Calculated properties

Within a mean-field microkinetic model on optB88-vdW//rev-vdW-DF2 (worse than guessing on published processes), thermal ALD of Ir on Ir(100) from Ir(C2H4)2Cp, then N2H4 (doses: 10 Pa for 2 s then 100 Pa for 10 s, with 5 s purges) (remark: this model missed its lab check; the model has no sink for the precursor's carbon, so any that stays limits growth; no growth of Ir, with solid C favoured; that may be false, as this functional puts deposition too far uphill; the cycles swing, perhaps falsely, and their mean is taken) is found to have a net Ir loading per cycle at T = 300 °C of 0.12 atoms/nm².